Crystal, System, Theory, Remark, Result
gas-phase electron-impact dissociative ionization SnF + e⁻ → Sn⁺ + F + 2e⁻, -, CCSD(T)//ωB97X-D3(BJ), not checked against measurements, reaction threshold energy from thermochemistry at 0 K 12.03 eV
argutite (GeO2), "pair made of arsenic on the germanium site and a vacant oxygen site, global-minimum configuration found for each charge state", DFT-r2SCAN, the pair may not be bound; its two charges lie on unlike sites or axes; not checked against measurements, "charge-state transition level (+1/+3) referenced to the VBM 0.56 eV; dε(+3/+1)/dP, referenced to the VBM -4 meV/GPa; pressure coefficient of E_C − ε(+3/+1) 55 meV/GPa"